r²SCAN predicts that a Zn atom (bonded to 4 O; 3.29 Å from the defect) at an O vacancy holding two H (charge +2; as one H on metal and a hydroxyl; the missing O was bonded to 1 In, 1 Ga and 1 Zn; nearest metals Zn at 1.9 Å, In at 2.1 Å, Ga at 2.7 Å, Zn at 3.4 Å and Zn at 3.4 Å) in amorphous InGaZnO4 of low density (5.53 g/cm³) (remark: such values missed their lab check; a learned potential made the glass) has a ⁶⁷Zn quadrupole coupling C_Q (eQV_zz/h) of 28.6 MHz and a ηQ of 0.80.